Simulation summary

BAs [F4̄3m], in tension along [221], other stresses relaxed by r²SCAN -> interatomic distance of the most elongated B-As neighbor pair at 12.5% strain in tension 2.301 Å, interatomic distance of the most elongated B-As neighbor pair at 15% strain in tension 2.369 Å, interatomic distance of the most elongated B-As neighbor pair at 17.5% strain in tension 2.457 Å, interatomic distance of the most elongated B-As neighbor pair at 20% strain in tension 2.586 Å
Ti atom dissolved interstitially in amorphous Mo₂C, relaxed from the largest voids, mean over sites by PBEsol on r2SCAN geometries (remark: the same calculation in r2SCAN missed its lab check; a learned potential made the glass; single hops understate the barrier to diffusion) -> minimum single-hop barrier 1.94 eV, saddle-point solution energy of the lowest-barrier hop vs. bulk Ti 1.76 eV